Task: estimate the DFT-PBE result for a (001)-oriented surface of monoclinic AlGaO3 in C2/m, no. 12 (thickness t = 22.2 Å) (remark: doubtful: it includes the strain energy of another functional's geometry).
Answer: surface energy per unit area 1.33 J m⁻²

Q: What does PET-MAD-S 1.6 (machine-learned potential) give for a (110)-oriented surface of ScYN2 in P4/mmm, no. 123 (thickness t = 9.4 Å)?
A: The surface energy per unit area is 1.08 J m⁻².